Calculations on MgCu$_{3}$O$_{4}$ (Cmmm) with TPSS yield a near-Fermi-level density of states (DOS, window half-width ≈ 0.4 eV) of 0.456 states/eV per atom, a DOS spin polarization near E$_{F}$ of 1.20 % and a max. atomic spin moment m$_{s}$ of 0.619 μB.
With HSE, we obtain for the (100) Pt$_{7}$Ga$_{2}$Sn surface (I4/mmm) (4.0 Å film) (remark: doubtful: it includes the strain energy of another functional's geometry) a surface energy γ of 1.65 J/m².
Calculations on Ni substituting for Ir in Mg2IrInO6 (R3) (1 in 4) with r²SCAN (remark: not the ground state) yield a substitution energy of 0.27 eV.
Calculations on the (100) InGa$_{2}$As$_{3}$ surface (C2) (12.3 Å film) with r²SCAN yield a surface energy γ of 0.64 J/m².
Calculations on In on the Hg site (In$_{\mathrm{Hg}}$) (site 1 of 2) in CdHg$_{3}$Te$_{4}$ (Amm2) (1 in 12) with r²SCAN+D3(BJ)-ATM+SOC (remark: doubtful: it includes the strain energy of another functional's geometry) yield a substitution energy of 0.11 eV.
With r²SCAN, we obtain for V$_{3}$Co$_{13}$ (Amm2) (remark: doubtful) a near-Fermi-level density of states (DOS, window half-width ≈ 0.4 eV) of 0.936 states/eV per atom, a DOS spin polarization near E$_{F}$ of -41.05 % and a max. atomic spin moment m$_{s}$ of 1.823 μB.
Calculations on Al$_{5}$P$_{3}$Sb$_{2}$ (Imm2) with GGA-PBEsol yield a formation energy of -0.34 eV per atom.
Calculations on Cu on the Co site (Cu$_{\mathrm{Co}}$) in BaCoGa$_{6}$ (P4/mmm) (1 in 4) with HSE yield a near-Fermi-level density of states (DOS, window half-width ≈ 0.4 eV) of 0.316 states/eV per atom.
Calculations on the (10-10) surface of HfZr2 (P6/mmm) (8.6 Å film) with r²SCAN yield a surface energy γ of 2.12 J/m².
Calculations on a neutral vacancy on the P sublattice (V$_{\mathrm{P}}$) (site 4 of 6) in Ga$_{7}$P$_{6}$Sb (R3m) (42-atom cell) with DFT-LDA (remark: doubtful) yield a total spin magnetic moment of the cell of 0.000 μB and a max. atomic spin moment m$_{s}$ of 0.000 μB.
With HSE, we obtain for KBaHgBi (F$\bar{4}$3m) (remark: doubtful: the k-points may have missed a band edge, or a crossing of bands) a calculated E$_{g}$ of 1.23 eV.
Calculations on the (101) AuGaSe$_{2}$ surface (P4$_{2}$/m) (4.4 Å film) with EV93 yield an ionization potential of 5.20 eV.
Calculations on VB$_{3}$ (C2/m) with HSE yield a calculated E$_{g}$ of 0.00 eV.
With HSE, we obtain for a (110) film of Sr$_{4}$Ca$_{3}$ (about 10 Å thick ({110} on the underlying cubic axes), with Sc for the outermost Ca) a calculated E$_{g}$ of 0.00 eV.
With r²SCAN+D3(BJ), we obtain for a neutral Se self-interstitial (Se$_{\mathrm{i}}$) in Pt$_{3}$TeS$_{2}$Se$_{3}$ (P3m1) (36-atom cell) a near-Fermi-level density of states (DOS, window half-width ≈ 0.4 eV) of 0.229 states/eV per atom.
Calculations on the (001) Zr$_{2}$Nb surface (P4/nmm) (11.3 Å film) with r²SCAN+SOC (remark: doubtful: it includes the strain energy of another functional's geometry) yield a surface energy γ of 1.51 J/m².
Calculations on the (100) Zr$_{2}$Te surface (C2/m) (22.8 Å film) with r²SCAN+D3(BJ) yield an E$_{vac}$ − E$_{F}$ of 4.03 eV.
When HfO2 (P21/c) is measured, the band gap is 5.8 eV (monoclinic). Calculations on monoclinic HfO$_{2}$ (P2$_{1}$/c) with r²SCAN+D3(BJ) yield a calculated E$_{g}$ of 4.61 eV.
With r²SCAN+SOC, we obtain for the (11$\bar{2}$0) Ti$_{2}$PBi surface (P6$_{3}$/mmc) (9.1 Å film) a near-Fermi-level density of states (DOS, window half-width ≈ 0.2 eV) of 0.562 states/eV per atom.
Calculations on Mg$_{2}$ZnSn$_{5}$O$_{8}$ (Pmm2) with r²SCAN+rVV10 yield a formation energy of -1.64 eV per atom.
With GGA-PBEsol, we obtain for a neutral vacancy on the Fe sublattice (V$_{\mathrm{Fe}}$) in Zr$_{2}$Fe$_{3}$Ni (P6$_{3}$/mmc) (36-atom cell) (remark: doubtful: a label or description may not fit the structure that was computed) an average outward displacement of the defect's nearest neighbors of -0.010 Å.
Calculations on MgHf$_{5}$Ir$_{6}$ (Immm) with GGA-PBEsol yield an average volume per atom of 16.7 A^3/atom.
Calculations on a neutral vacancy on the P sublattice (V$_{\mathrm{P}}$) (site 1 of 2) in Cd$_{2}$P$_{2}$O$_{7}$ (P$\bar{1}$) (44-atom cell) with r²SCAN+D4 yield a total spin magnetic moment of the cell of 1 μB and a max. atomic spin moment m$_{s}$ of 0.329 μB.
With HSE, we obtain for the (11-20) surface of HfTaNb (P3m1) (9.4 Å film) an E$_{vac}$ − E$_{F}$ of 4.64 eV.
Calculations on a neutral vacancy on the Ga sublattice (V$_{\mathrm{Ga}}$) in SrAuZnGa$_{2}$ (I$\bar{4}$m2) (25-atom cell) with r²SCAN+SOC yield a near-Fermi-level density of states (DOS, window half-width ≈ 0.4 eV) of 0.422 states/eV per atom.
With GGA-PBEsol, we obtain for the (100) YPd$_{5}$Al$_{2}$ surface (I4/mmm) (10.2 Å film) a surface energy γ of 1.74 J/m².
Calculations on Sn substituting for Sb (6-fold site) in a sheet of Bi2Sb2S3Se3 (1 in 12) with DFT-LDA (remark: doubtful) yield an ionization potential of 4.99 eV.
With r²SCAN, we obtain for N on the O site (N$_{\mathrm{O}}$) in CaOF (C2/m) (25% N) a total spin magnetic moment of the cell of 1 μB and a max. atomic spin moment m$_{s}$ of 0.392 μB.
Calculations on TaRuCo (P6$_{3}$/mmc) with GGA-PBEsol yield a lowest zone-center optical phonon frequency (negative if imaginary) of 90.03 cm^-1.
With HSE, we obtain for the (110) TiTa$_{2}$NbC$_{4}$ surface (P4mm) (11.0 Å film) a calculated E$_{g}$ of 0.00 eV.
Calculations on K2NaBi (P63/mmc) with GGA-PBEsol yield a formation energy of -0.40 eV per atom.
With HSE, we obtain for NbV$_{5}$W$_{4}$ (P4/mmm) a near-Fermi-level density of states (DOS, window half-width ≈ 0.2 eV) of 0.830 states/eV per atom.